According to PBEsol on HSE06 geometries, a complex of a Lu dopant on a Hf site and a S dopant on an O site in monoclinic hafnium(IV) oxide (charge 0, spin 1/2, on the O site with 3 Hf at a mean 2.08 Å, about C1 symmetry, nucleus: Lu with 6 O at 2.14 to 2.31 Å and 1 S at 2.89 Å, part of the defect, 2.89 Å from the atom with the most spin) (remark: this charge is never the stable one; the isotropic part lacks core polarization) has an A_iso(¹⁷⁵Lu) of 19.4 MHz and an anisotropic ¹⁷⁵Lu hyperfine constant b (A∥ = a + 2b) of 8.64 MHz.